* V_N near the SiO2/Si3N4 interface, 1.8 Å into the amorphous Si3N4 from interface 1, at a site bonded to 3 Si: DFT-HSE06 (remark: one site in one model; the defect moves or rebonds away from this site; this method missed its lab check) thermodynamic charge-state transition energy (+1/-1) measured from the valence band top of amorphous Si3N4 2.40 eV, E_CBM(a-Si3N4) − ε(+1/-1) 2.04 eV, thermodynamic charge-state transition energy (+1/-1) measured from the valence band top of amorphous SiO2 4.82 eV, E_CBM(a-SiO2) − ε(+1/-1) 2.65 eV